DFT results

Task: estimate the HSE06 hybrid DFT result for YVOSe2 (C2/m).
Answer: largest spin moment on one atom 1.934 μB